First-principles data

sulfur diffusion along the Σ5 (210)[001] symmetric tilt grain boundary in fcc rhodium | RPBE (remark: the same calculation in r2SCAN missed its lab check) | ΔE_sub of S relative to the most stable S state there 0.11 eV | E(S_Rh + V_Rh pair) − E(most stable S state there) 0.80 eV | relative energy of the S interstitial or interstitialcy, referenced to the most stable S state there 0.00 eV